1. gaseous Pb(OH)3, name: trihydroxolead: ωB97M-V//ωB97X-D3(BJ) O 2p contribution to the orbital occupied by the extra electron at the optimized anion geometry 56 %, Pb 6s contribution to the orbital occupied by the extra electron at the optimized anion geometry 21 %, Pb 6p contribution to the orbital occupied by the extra electron at the optimized anion geometry 18 %, rms radius of the anion orbital holding the extra electron after geometry relaxation 2.1 angstrom
2. gaseous TeO2(OH)2, name: dihydroxodioxotellurium: ωB97M-V//ωB97X-D3(BJ) O 2p contribution to the orbital occupied by the extra electron at the optimized anion geometry 59 %, Te 5s contribution to the orbital occupied by the extra electron at the optimized anion geometry 18 %, Te 5p contribution to the orbital occupied by the extra electron at the optimized anion geometry 16 %, fraction of the relaxed anion's excess-electron orbital outside the occupied free-atom shells 5 %, rms radius of the anion orbital holding the extra electron after geometry relaxation 1.9 angstrom
3. gaseous SeO3, name: selenium trioxide: ωB97M-V//ωB97X-D3(BJ) O 2p contribution to the orbital occupied by the extra electron at the optimized anion geometry 65 %, Se 4p contribution to the orbital occupied by the extra electron at the optimized anion geometry 16 %, Se 4s contribution to the orbital occupied by the extra electron at the optimized anion geometry 13 %, fraction of the relaxed anion's excess-electron orbital outside the occupied free-atom shells 6 %, rms radius of the anion orbital holding the extra electron after geometry relaxation 1.7 angstrom
4. gaseous AsO2Cl, name: chlorodioxoarsenic: ωB97M-V//ωB97X-D3(BJ) O 2p contribution to the orbital occupied by the extra electron at the optimized anion geometry 47 %, As 4s contribution to the orbital occupied by the extra electron at the optimized anion geometry 18 %, As 4p contribution to the orbital occupied by the extra electron at the optimized anion geometry 16 %, Cl 3p contribution to the orbital occupied by the extra electron at the optimized anion geometry 13 %, fraction of the relaxed anion's excess-electron orbital outside the occupied free-atom shells 5 %, rms radius of the anion orbital holding the extra electron after geometry relaxation 1.9 angstrom
5. gaseous PtO, name: platinum monoxide: ωB97M-V//ωB97X-D3(BJ) O 2p contribution to the orbital occupied by the extra electron at the optimized anion geometry 48 %, Pt 5d contribution to the orbital occupied by the extra electron at the optimized anion geometry 46 %, fraction of the relaxed anion's excess-electron orbital outside the occupied free-atom shells 6 %, rms radius of the anion orbital holding the extra electron after geometry relaxation 1.5 angstrom
6. gaseous OiPr, name: isopropoxyl radical: ωB97M-V//ωB97X-D3(BJ) O 2p contribution to the orbital occupied by the extra electron at the optimized anion geometry 79 %, H 1s contribution to the orbital occupied by the extra electron at the optimized anion geometry 13 %, rms radius of the anion orbital holding the extra electron after geometry relaxation 1.4 angstrom
7. gaseous AsO2F, name: fluorodioxoarsenic: ωB97M-V//ωB97X-D3(BJ) O 2p contribution to the orbital occupied by the extra electron at the optimized anion geometry 54 %, As 4s contribution to the orbital occupied by the extra electron at the optimized anion geometry 18 %, As 4p contribution to the orbital occupied by the extra electron at the optimized anion geometry 16 %, F 2p contribution to the orbital occupied by the extra electron at the optimized anion geometry 6 %, fraction of the relaxed anion's excess-electron orbital outside the occupied free-atom shells 6 %, rms radius of the anion orbital holding the extra electron after geometry relaxation 1.7 angstrom
8. gaseous RuO2(OH)2, name: dihydroxodioxoruthenium: ωB97M-V//ωB97X-D3(BJ) O 2p contribution to the orbital occupied by the extra electron at the optimized anion geometry 52 %, Ru 4d contribution to the orbital occupied by the extra electron at the optimized anion geometry 46 %, rms radius of the anion orbital holding the extra electron after geometry relaxation 1.5 angstrom